{"formula": "monoclinic KTlBiF6", "sg": "P21/c", "xc": "DFT (r2SCAN)", "magnetic moment [μB per atom]": 0.00}
{"formula": "tetragonal ScTi2C2N", "sg": "I4/mmm", "xc": "DFT (r2SCAN)", "enthalpy of formation [eV/atom]": -1.31}
{"formula": "CaNb2S6", "sg": "P1", "xc": "DFT (r2SCAN)", "highest magnetic moment on any atom [μB]": 0.39, "volume magnetization μ0M [T]": 0.00, "abs(P(EF)) [%]": 0.00, "energetic preference for ferromagnetism over the lowest-lying alternative ordering [meV per magnetic atom]": -15}
{"formula": "tetragonal Co5Al2Te3", "sg": "P4/mmm", "xc": "r2SCAN+rVV10", "remark": "the magnetic order is undecided", "magnetic moment [μB per atom]": 0.00}
{"formula": "tetragonal Sc3Co2Pd4Sn3", "sg": "I4/mmm", "xc": "DFT (LDA)", "calculated band-gap energy [eV]": 0.00}
{"formula": "rhombohedral Cu2WTcO6", "sg": "R-3", "xc": "r2SCAN+U", "enthalpy of formation [eV/atom]": -1.49}
{"formula": "AgAuO·H2O", "sg": "P1", "xc": "r2SCAN+rVV10", "theoretical density [g/cc]": 8.74, "decomposition energy ΔEd (compound minus competing phases) [meV per atom]": 41, "cohesive energy Ec [eV/atom]": 3.48, "N(EF) [per eV per atom]": 0.06}
{"formula": "orthorhombic manganese(II) selenite", "sg": "Pnma", "xc": "r2SCAN+U", "magnetic moment [μB per atom]": 0.00}
{"formula": "trigonal CSb3", "sg": "P-3m1", "xc": "r2SCAN+rVV10", "enthalpy of formation [eV/atom]": 0.03}
{"formula": "Na3Cu4O8", "sg": "C2/m", "xc": "DFT (r2SCAN)", "remark": "the magnetic order is undecided", "magnetic moment [μB per atom]": 0.07}
{"formula": "orthorhombic DyZr3N2", "sg": "Pmma", "xc": "DFT (r2SCAN)", "mean atomic volume [Å³/atom]": 17.5}
{"formula": "V2WO7", "sg": "P21/c", "xc": "r2SCAN+U", "theoretical density [g/cc]": 6.21, "decomposition energy ΔEd (compound minus competing phases) [meV per atom]": 31, "experiment": "V2WO7 (monoclinic, C2): density = 5.41 g/cm³ (directly measured, not X-ray)"}
{"formula": "trigonal PtAlCrSe4", "sg": "P3m1", "xc": "r2SCAN+rVV10", "remark": "the magnetic order is undecided", "magnetic moment [μB per atom]": 0.13}
{"formula": "tetragonal LiMgNiFeO4", "sg": "I-4m2", "xc": "r2SCAN+U", "highest magnetic moment on any atom [μB]": 3.94, "volume magnetization μ0M [T]": 0.00, "energetic preference for ferromagnetism over the lowest-lying alternative ordering [meV per magnetic atom]": -124}
{"formula": "ScOsO4", "sg": "P21212", "xc": "DFT (r2SCAN)", "maximal altermagnetic spin-splitting energy [eV]": 0.26, "average AM spin splitting [eV]": 0.051, "energy of the lowest non-altermagnetic order relative to the lowest altermagnetic order [meV per magnetic atom]": 0.7}
{"formula": "triclinic LaAg3SnO5", "sg": "P1", "xc": "r2SCAN+rVV10", "theoretical density [g/cc]": 7.30, "decomposition energy ΔEd (compound minus competing phases) [meV per atom]": 45, "cohesive energy Ec [eV/atom]": 4.76}
{"formula": "tetragonal Mg2MnNi4Sn", "sg": "I4/mmm", "xc": "DFT (r2SCAN)", "magnetic moment [μB per atom]": 0.67}
{"formula": "monoclinic ZnMo2O5", "sg": "Cc", "xc": "DFT (r2SCAN)", "highest magnetic moment on any atom [μB]": 0.37, "volume magnetization μ0M [T]": 0.00}
{"formula": "orthorhombic Cu4SnO4", "sg": "Immm", "xc": "r2SCAN+rVV10", "theoretical density [g/cc]": 6.24, "decomposition energy ΔEd (compound minus competing phases) [meV per atom]": 123, "cohesive energy Ec [eV/atom]": 4.37}
{"formula": "rhombohedral Ta4Nb2Mn7H3", "sg": "R32", "xc": "DFT (r2SCAN)", "highest magnetic moment on any atom [μB]": 3.12, "volume magnetization μ0M [T]": 0.00, "abs(P(EF)) [%]": 0.00}
{"formula": "monoclinic SrCu2RhN3", "sg": "Pm", "xc": "DFT (r2SCAN)", "theoretical density [g/cc]": 5.08, "decomposition energy ΔEd (compound minus competing phases) [meV per atom]": 141, "cohesive energy Ec [eV/atom]": 4.34, "N(EF) [per eV per atom]": 0.27}
{"formula": "Sc2Co3Si", "sg": "P63/mmc", "case": "(10-11) surface, no spin", "xc": "DFT-PBEsol", "surface energy σ [J/m^2]": 2.28}
{"formula": "orthorhombic Zn3Mn5O8", "sg": "Pmc21", "xc": "r2SCAN+U", "modulus of rigidity [GPa]": 30, "elastic modulus [GPa]": 84}
{"formula": "ZnGeC", "sg": "P-3", "xc": "DFT (r2SCAN)", "mean atomic volume [Å³/atom]": 16.4}